DFT results

The C–Sc complex (C_i–Sc_Si) in 4H-silicon carbide (space group P6_3mc) (charge-state-specific ground-state geometry) was studied in r²SCAN (remark: not checked against measurements), where its transition level ε(+1/0) measured from the VBM equals 1.22 eV, its linear pressure coefficient of ε(+1/0) − E_VBM equals 1 meV/GPa and its pressure coefficient of the energy separation from the (+1/0) level up to the CBM equals 1 meV/GPa. The Sc–Mg complex (Sc_Hf–Mg_Hf) in HZO (space group Pc) (ordered phase of the alloy, minimum-energy defect configuration at each q) was studied in HSE06 (remark: the pair may not be bound; its two charges lie on unlike sites or axes; not checked against measurements), where its transition level ε(-1/-3) measured from the VBM equals 1.67 eV, its linear pressure coefficient of ε(-1/-3) − E_VBM equals 4 meV/GPa and its pressure coefficient of the energy separation from the (-1/-3) level up to the CBM equals 7 meV/GPa.